We ran r2SCAN on SrMnOSe (P2₁/m) and found that its electron density-of-states effective mass is 0.35 m₀, its CB effective density of states at 300 K is 5.2e+18 cm^-3, its gap to the next-higher conduction band in the same spin channel is 0.43 eV, its mh* is 3.6 m₀, its density of states effective mass of holes is 5.7 m₀ and its 300 K effective density of valence-band states NV is 3.4e+20 cm^-3.
We ran r2SCAN+rVV10 on K₃Bi₃PuS₈ (R-3m) and found that its electron density-of-states effective mass is 6.3 m₀, its CB effective density of states at 300 K is 4e+20 cm^-3, its gap to the next-higher conduction band in the same spin channel is 0.16 eV, its mh* is 4.6 m₀, its density of states effective mass of holes is 7.7 m₀ and its 300 K effective density of valence-band states NV is 5.3e+20 cm^-3.
We ran r2SCAN+rVV10 on PbInI₂Cl (Cmcm) and found that its electron density-of-states effective mass is 0.74 m₀, its CB effective density of states at 300 K is 1.6e+19 cm^-3, its energy separation between the two lowest conduction bands is 0.04 eV, its mh* is 1.0 m₀, its density of states effective mass of holes is 1.8 m₀ and its 300 K effective density of valence-band states NV is 6.1e+19 cm^-3.
When KMgAlF₆ (Imma) is calculated with r2SCAN, the electron density-of-states effective mass is 0.58 m₀, the CB effective density of states at 300 K is 1.1e+19 cm^-3, the energy separation between the two lowest conduction bands is 2.90 eV, the mh* is 6.9 m₀, the density of states effective mass of holes is 12 m₀ and the 300 K effective density of valence-band states NV is 1.1e+21 cm^-3.
We ran r2SCAN+rVV10 on MgGa₂SnAs₄ (I-42m) and found that its electron density-of-states effective mass is 0.067 m₀, its CB effective density of states at 300 K is 4.4e+17 cm^-3, its energy separation between the two lowest conduction bands is 0.83 eV, its mh* is 0.44 m₀, its density of states effective mass of holes is 1.2 m₀ and its 300 K effective density of valence-band states NV is 3.2e+19 cm^-3.
We ran r2SCAN+rVV10 on KLu₅S₈ (C2/m) and found that its electron density-of-states effective mass is 0.75 m₀, its CB effective density of states at 300 K is 1.6e+19 cm^-3, its energy separation between the two lowest conduction bands is 0.52 eV, its mh* is 0.99 m₀, its density of states effective mass of holes is 1.4 m₀ and its 300 K effective density of valence-band states NV is 4e+19 cm^-3.
We ran r2SCAN on ordered Na₀.₅Li₀.₅Al₂SiO₆H (C2) and found that its electron density-of-states effective mass is 0.47 m₀, its CB effective density of states at 300 K is 8e+18 cm^-3, its energy separation between the two lowest conduction bands is 0.31 eV, its mh* is 31 m₀, its density of states effective mass of holes is 21 m₀ and its 300 K effective density of valence-band states NV is 2.5e+21 cm^-3.
When K3NbTe4 (I-43m) is calculated with r2SCAN+rVV10, the electron density-of-states effective mass is 1.5 m₀, the CB effective density of states at 300 K is 4.4e+19 cm^-3, the energy separation between the two lowest conduction bands is 0.00 eV, the mh* is 0.80 m₀, the density of states effective mass of holes is 1.7 m₀ and the 300 K effective density of valence-band states NV is 5.4e+19 cm^-3.
When CoTc₂O₈ (P-3m1) is calculated with r2SCAN+U+rVV10, the electron density-of-states effective mass is 6.0 m₀, the CB effective density of states at 300 K is 3.7e+20 cm^-3, the gap to the next-higher conduction band in the same spin channel is 0.05 eV, the absolute energy difference between the majority- and minority-spin conduction band edges is 0.12 eV, the mh* is 4.6 m₀ and the density of states effective mass of holes is 5.6 m₀.
We ran r2SCAN on CsPuBS₄ (P-1) and found that its electron density-of-states effective mass is 15 m₀, its CB effective density of states at 300 K is 1.4e+21 cm^-3, its gap to the next-higher conduction band in the same spin channel is 0.02 eV, its mh* is 1.3 m₀, its density of states effective mass of holes is 2.6 m₀ and its 300 K effective density of valence-band states NV is 1e+20 cm^-3.
When SrGeSe₂ (C2/c) is calculated with r2SCAN+rVV10, the electron density-of-states effective mass is 0.91 m₀, the CB effective density of states at 300 K is 2.2e+19 cm^-3, the energy separation between the two lowest conduction bands is 0.00 eV, the mh* is 0.91 m₀, the density of states effective mass of holes is 1.3 m₀ and the 300 K effective density of valence-band states NV is 3.7e+19 cm^-3.
When C₄O₈N₈Cl₄ (P2₁/c) is calculated with r2SCAN+rVV10, the electron density-of-states effective mass is 18 m₀, the CB effective density of states at 300 K is 2e+21 cm^-3, the energy separation between the two lowest conduction bands is 0.00 eV, the mh* is 6.1 m₀, the density of states effective mass of holes is 12 m₀ and the 300 K effective density of valence-band states NV is 9.9e+20 cm^-3.